Computed values

gas-phase reaction CrF2 → CrF + F / PBE0-D3(BJ) / reactant Cr-F distance to the leaving group: 1.765 Å / total Wiberg-Mayer bond order to the dissociating ligand: 0.67 / relaxed force constant of the breaking bond: 386 N/m / Q_Bader(L), L = leaving ligand, reactant geometry: -0.71 e / unrelaxed electronic dissociation energy: 486 kJ/mol
gas-phase reaction CrF3 → CrF2 + F / PBE0-D3(BJ) / reactant Cr-F distance to the leaving group: 1.722 Å / total Wiberg-Mayer bond order to the dissociating ligand: 0.76 / relaxed force constant of the breaking bond: 458 N/m / Q_Bader(L), L = leaving ligand, reactant geometry: -0.64 e / unrelaxed electronic dissociation energy: 458 kJ/mol